First-principles data

Zr2Al2O7 in the amorphous state, reaction Al-O + HCl → Al-Cl + H-O of one molecule with one Al-O bond, one representative bond, r = 1.83 Å, attacked atom Al (neighbors O ×4), leaving atom O (neighbors Al ×3, Zr ×1, angles to the bond 92°/101°/110°); PBE0-D3(BJ) on r²SCAN+rVV10 geometries (remark: a learned potential made the glass); calculated Γ-point band gap of the cell before the molecule is introduced 5.81 eV
LaAlO3 in the amorphous state, reaction La-O + CH3OH → La-OCH3 + H-O of one molecule with one La-O bond, one typical site with d(La–O) = 2.33 Å, CN(attacked La) = 7 O, CN(leaving O) = 1 Al + 2 La, angles at O = 98° and 131° to this bond; PBE0-D3(BJ) on r²SCAN+rVV10 geometries (remark: a learned potential made the glass; the attacked bond doesn't fully break; a higher saddle may lie on the way); calculated electronic gap of the cell at k = 0 in the transition state (TS) 5.91 eV
porous carbon-doped oxide (SiCOH) with a methyl-to-silicon ratio of 2:3 (Si27C18O45H54 supercell), reaction Si-CH3 + HBr → Si-Br + CH4 of one molecule with one Si-CH3 bond, for one representative 1.84 Å Si–C bond, attacked Si coordinated by 3 O and 1 C, leaving C by 3 H and 1 Si, at 110°, 111° and 111° to the breaking bond; PBE0-D3(BJ) on r²SCAN+rVV10 geometries (remark: the glass is a bond-switching model); calculated Γ-point band gap of the cell before the molecule is introduced 7.77 eV; calculated Γ–Γ gap of the periodic cell at the reactant-complex geometry 7.57 eV; calculated electronic gap of the cell at k = 0 in the transition state (TS) 5.67 eV; calculated supercell band gap at Γ in the product state 7.48 eV